According to rev-vdW-DF2, atomic H adsorbed on Si-terminated CoSi2(111) precovered with 16.1 Si per nm² (1.12 nm² of surface per periodic cell) has a shortest interfacial H–Si bond, adsorbate H to surface Si of 1.50 angstrom.
At the PBEsol ΔSCF on r2SCAN+rVV10 geometries level, an N atom (in C6H18HfN3; bonded to 2 C and Hf; one of 3 alike) of the adsorbed product of the step O-H* + HfCp(NMe2)3 → O-Hf(NMe2)3* + CpH on SiO2(101) (α-cristobalite, single SiOH: 4.9 nm⁻²) (adsorption density 0.61 nm⁻²) (remark: its lab check passed, but had no case like this; the product may have lower forms) shows a N 1s BE (vs. E_vac of the adsorbate-free surface, one-point calibration to experiment) of 403.30 eV.
According to DD-RSH-CAM, Ba-site B in rhombohedral BaTiO3 (remark: a further charge may be stable; this method missed its lab check) has a q_max (stable charge states) of 1 e and a q_min (lowest stable charge state) of 0.00 e.
At the LAK on r2SCAN geometries level, an O atom (bonded to 2 In and 1 Ga; 2.78 Å from the defect) at interstitial H (charge +1; as a hydroxyl; nearest metals In at 2.5 Å, In at 2.7 Å, In at 2.7 Å, In at 2.9 Å and In at 3.0 Å) in a-InGaO (In:Ga = 3:1) (remark: such values missed their lab check; a learned potential made the glass; includes a lasting rearrangement of the glass) shows a C_Q(¹⁷O) of 4.86 MHz.
According to transition-state theory on HSE06-D3(BJ)//r2SCAN+rVV10, H2 adsorbed on a full inhibitor layer of ethanol (bound by EtOH + OH* → C2H5O* + H2O; 4.1 per nm²) on a-TiO2 with a surface OH coverage of 4.1 per nm² (cell footprint 1.46 nm²) (remark: r2SCAN+rVV10 missed its lab check on layers' densities and losses; one patch of a glass that a learned potential made) has a k_B T² d ln k_des/dT for molecular desorption at 250 °C of 0.02 eV, a log10(k_des/s⁻¹) for molecular desorption at 150 °C of 12.4, a log10(k_des/s⁻¹) for molecular desorption at 250 °C of 12.5, a log10(k_des/s⁻¹) for molecular desorption at 350 °C of 12.5 and a log10(k_des/s⁻¹) for molecular desorption at 450 °C of 12.5.
At the HSE06 hybrid DFT level, N-site Cl in BN (F-43m, #216) (q = +1, 1 unpaired spin) shows a d_Cl–B (3 nearest B) of 1.82 angstrom, a Cl–B stretching force constant for the 3 nearest B neighbors of 8.1 eV/Å², an interatomic distance r(Cl–B) to the 4th closest B atom of 2.10 angstrom and a Cl–B stretching force constant for the 4th nearest B atom of 4.2 eV/Å².
According to r2SCAN-D4//PBE0-D3(BJ), gaseous CoF has an energy of the quintet relative to the triplet of 18.8 kJ/mol.
At the r2SCAN-D4//ωB97X-D3(BJ) level, gas-phase dissociative attachment (e + RuH2(PF3)4 → PF3 + RuH2(PF3)3⁻) (remark: not checked against measurements) shows a thermochemical onset at 0 K of -0.37 eV.
At the HSE06 hybrid DFT level, the complex formed by O-site N and O-site N in monoclinic HfO2 (P2_1/c, #14) (charge +1, spin 1/2, on the O site with 3 Hf at a mean 2.08 Å and the O site with 3 Hf at a mean 2.08 Å, about C1 symmetry, nucleus: O with 3 Hf at 2.05 to 2.11 Å, 2.72 Å from the atom with the most spin) shows a ¹⁷O hyperfine coupling (A_xx + A_yy + A_zz)/3 of -6.67 MHz, a uniaxial hyperfine constant b of the oxygen-17 nucleus (A∥ = a + 2b) of -3.33 MHz, a ¹⁷O NQCC of -0.89 MHz, an EFG asymmetry (V_xx − V_yy)/V_zz of 0.63, a Voronoi spin population of the atom of 0.019 electrons and an integrated s spin density inside the atomic PAW sphere of 0.001 electrons.
At the transition-state theory on HSE06-D3(BJ)//r2SCAN+rVV10 level, the reaction MoF5* + H2 → MoHF4* + HF on N-bound MoF5 fragment from the reaction of MoF6 with surface N-H (byproduct HF) on amorphous Si3N4 having 4.3 NH2 and 4.3 NH per nm² (1.16 nm² supercell, gas pressure 10 Pa) (remark: not checked against measurements; its edge-sharing tetrahedra may be unusually reactive; one patch of a glass that a learned potential made; the precursor's own reaction is doubtful; the saddle may be that of another motion; the slab has a lower form) shows a log10(r_net / s⁻¹) per site at 150 °C, competing reactions neglected of -10.6, a log10(r_net / s⁻¹) per site at 250 °C, competing reactions neglected of -8.3, a log10(r_net / s⁻¹) per site at 350 °C, competing reactions neglected of -6.7 and a log10(r_net / s⁻¹) per site at 450 °C, competing reactions neglected of -5.5.
At the r2SCAN-D4//ωB97X-D3(BJ) level, the loss of H⁻ from N2H4 on gas-phase electron attachment to leave neutral N2H3 (parent molecule: hydrazine) (remark: not checked against measurements) shows a thermochemical onset at 0 K of 2.53 eV.
At the RPBE on r2SCAN+rVV10 geometries level, Cu adatom on freestanding pristine 1H-MoS2 monolayer, biaxially stretched by 4% (remark: not checked against measurements) shows a permeation barrier across the sheet, referenced to the landing site of 2.91 eV.
According to rev-vdW-DF2, the reaction Ni(tmeda)* → Ni(CH3N(CH3)CH2CHN(CH3)CH3)* + H* on Al/Ni-terminated NiAl(110) (tmeda: tetramethylethylenediamine) (remark: this method missed its lab check; the barrier may be too low, as DFT didn't follow the whole path) has an E_TS − E_IS, with the adsorbed reactant as initial state of 1.14 eV.
At the DD-r2SCAN level, substitutional Hg in diamond-cubic Ge (Fd-3m, #227) (net spin moment: 2 μB for charge 0, 1 μB for charge -1) (remark: the spin is unsure; depends on the cell's size; such barriers missed their lab check, and real ones can be far lower) shows a Marcus electron-capture barrier, q = 0 of 1.89 eV and a Marcus barrier for hole capture in charge state -1 of 0.14 eV.
At the rev-vdW-DF2 on r2SCAN+rVV10 geometries level, the reaction Si-N + H2O → Si-OH + H-N of one molecule with one Si-N bond in Si2N2O (amorphous) (at one 1.87 Å Si–N bond selected for a low-energy product, attacked Si coordinated by 1 O and 3 N, leaving N by 3 Si at 89° and 153° to that bond) (remark: barely checked against measurements; a learned potential made the glass; probably about 0.2 eV too low, to judge by coupled cluster on molecules; the highest of 2 saddles; a higher saddle may lie on the way) shows an E(TS) − E(free molecule) − E(empty glass) of 0.78 eV and an energy barrier relative to the most stable pre-reaction complex at the bond of 1.18 eV.
According to RPBE, Co substituting for Mo at the (112)[1-10] symmetric tilt grain boundary in C11b MoSi2 (1.22 solute atoms per nm²) (remark: not checked against measurements) has an E_seg at the most stable site vs. the same site type in bulk MoSi2 (negative if bound) of -0.61 eV.
At the RPBE on rescaled r2SCAN geometries level, He bound to the Ni vacancy in NiSi (Pnma, #62) (He neighbors: 6 Si + 4 Ni, incl. vacancy formation energy, μ(He) from He(g), μ(Ni) from elemental Ni) (remark: not checked against measurements) shows an E_sol (no ZPE) of 4.11 eV and a solution energy including r2SCAN zero-point energy of 4.22 eV.
According to r2SCAN with semicore states, an O atom (bonded to 3 Ga at 1.86 to 1.87 Å) in a-GaZnO (Ga:Zn = 5:1) (quenched, defect-free, sample ID 1) (remark: such values missed their lab check; a learned potential made the glass) has a C_Q(¹⁷O) of 5.84 MHz.
At the a collision-limit estimate on ωB97M(2)//PBE0-D3(BJ) with Lindemann falloff level, the gas-phase reaction Rh(EtCp)(chd) → Rh(chd) + EtCp (chd: 1,3-cyclohexadiene) (remark: not checked against measurements; far from the other functionals; a structure keeps a stray imaginary mode) shows a log10 of the upper-bound first-order rate constant (s⁻¹) at 300 °C under 100 Pa of N2 of -23.1.
At the r2SCAN meta-GGA level, Ru solute in ZrC (Fm-3m, #225) (rich conditions defined by equilibrium with the elemental solids or by vacancy formation energies falling to zero, other intermetallic or compound phases disregarded) (remark: not checked against measurements) shows an equilibrium interstitial diffusion activation energy Q in the Zr-rich limit, measured from its lowest-energy site of 4.92 eV and an equilibrium interstitial diffusion activation energy Q in the C-rich limit, measured from its lowest-energy site of 6.06 eV.
At the B3LYP-D4/C-PCM with no outer waters level, [MoF5(H2O)]- in aqueous media (geometry: octahedral, multiplicity: 3) shows a shortest molybdenum–fluorine bond length of 1.940 angstrom, a longest Mo–F bond distance of 1.978 angstrom and a d(Mo–OH2) of 2.196 angstrom.
At the r2SCAN-D4//ωB97X-D3(BJ) level, the gas-phase ion-pair formation e⁻ + InMe(OEt) → In(OEt)⁺ + CH3⁻ + e⁻ (remark: not checked against measurements) shows a thermochemical onset at 0 K of 8.90 eV.
At the transition-state theory on ωB97M-V//r2SCAN+rVV10 level, the reaction O-[C3H9Si]* + Ru(EtCp)2 → O-Ru(EtCp)* + [C3H9Si]EtCp (Ru(EtCp)2 = bis(ethylcyclopentadienyl)ruthenium) at a full inhibitor layer of (dimethylamino)trimethylsilane (bound by SiMe3(NMe2) + H* → SiC3H9* + C2H7N; 3.9 per nm²), less one molecule per cell, on a-Ta2O5 with a surface OH coverage of 4.7 per nm² (1.27 nm² supercell, gas pressure 10 Pa) (remark: not checked against measurements; a higher saddle may lie on the way; crowded by its periodic images; from a constrained structure, not a true saddle; one patch of a glass that a learned potential made; the slab has a lower form; with estimated vibrations) shows a common logarithm of the forward reaction rate coefficient (per second, from the adsorbed state) at 250 °C of -17.6.
At the binary-encounter-Bethe (BEB) theory on Hartree-Fock orbitals with an ωB97M-V threshold level, gaseous SnH2Br2 (name: dibromodihydridotin) (remark: not checked against measurements) shows a total cross section for ionization by electron impact at 12 eV of 0.529 Å², a total cross section for ionization by electron impact at 15 eV of 2.61 Å², a total cross section for ionization by electron impact at 20 eV of 5.99 Å², a total cross section for ionization by electron impact at 30 eV of 9.93 Å², a total cross section for ionization by electron impact at 50 eV of 12.4 Å² and a total cross section for ionization by electron impact at 70 eV of 12.4 Å².
According to HSE06-D3(BJ)//r2SCAN+rVV10, the reaction InCl3(g) → InCl2* + Cl* (dissociative adsorption) at two bonded surface atoms (bare Si and bare Si) on H-terminated Si(110) except at the reaction site (cell cross-section 1.25 nm² parallel to the surface) (remark: not checked against measurements) has a reaction energy from separated reactants to product of -3.27 eV.
At the r2SCAN ΔSCF level, an In atom (neighbours O at 2.06, 2.10, 2.10, 2.12 and 2.25 Å; nearest metal In at 3.05 Å) in amorphous In-Ga-Zn-O (In:Ga:Zn = 4:1:1) (quenched, defect-free, sample ID 2) (remark: not checked against measurements; a learned potential made the glass) shows an E_B(In 3d) − ⟨E_B(In 3d, defect-free film)⟩ of -0.03 eV.
At the r2SCAN-D4//ωB97X-D3(BJ) level, the gas-phase dissociative electron attachment e⁻ + InCl(OMe) → In(OMe)⁻ + Cl (remark: not checked against measurements) shows a thermochemical onset at 0 K of 1.95 eV.
According to r2SCAN meta-GGA, interstitial H next to interstitial O in HfZrO4 (Pc) (polar orthorhombic phase, Hf and Zr in alternate (001) planes, charge +1, on the O site with 2 Zr at 2.04 to 2.16 Å and 1 Hf at 2.13 Å, atom: Zr with 8 O at 2.10 to 2.34 Å, 2.1 Å from the defect) has a Zr Bader charge q (ground state) of 2.66 e and a Bader charge difference Δq of Zr (defective minus pristine crystal) of -0.01 e.
According to B2GP-PLYP-D3(BJ)//ωB97X-D3(BJ), the production of SiH3⁻ plus Bi(SiH3)2 by dissociative attachment of a free electron to vapor-phase Bi(SiH3)3 (remark: not checked against measurements) has a thermochemical onset at 0 K of 1.07 eV.
At the r2SCAN meta-GGA level, an O atom (bonded to 2 Ga and 2 Zn; 3.32 Å from the defect) at interstitial H (charge +1; as a hydroxyl; nearest metals Ga at 2.4 Å, In at 2.6 Å, Ga at 2.8 Å, Ga at 2.9 Å and Zn at 3.0 Å) in a-InGaZnO4 (remark: not checked against measurements; a learned potential made the glass; includes a lasting rearrangement of the glass; without the cell's charged background, about 0.2 eV higher per unit of positive charge; with the core hole its sign may differ) shows an O 1s XPS binding energy shift (initial-state approximation) referenced to the mean of all O sites in the defect-free film of 0.66 eV and an initial-state O 1s core-level binding energy shift relative to the same atom in the defect-free structure of 0.72 eV.
At the PBE0-D3(BJ)//ωB97X-D3(BJ) level, the gas-phase ion-pair formation e⁻ + hmds → (CH3)2SiNSi(CH3)3⁺ + CH3⁻ + e⁻ (parent molecule: bis(trimethylsilyl)aminyl radical) (remark: not checked against measurements) shows a thermochemical onset at 0 K of 9.33 eV.
According to RPBE//rev-vdW-DF2, CH3O on Ir(111) with 13.6 preadsorbed F atoms per nm² (1.03 nm² of surface per periodic cell) (remark: the same calculation in rev-vdW-DF2 missed its lab check on clean surfaces) has a reaction energy to form it from the gases CH4, H2O and H2 of 1.87 eV and a change in E_ads with respect to the pristine surface (positive = less strongly bound) of -0.11 eV.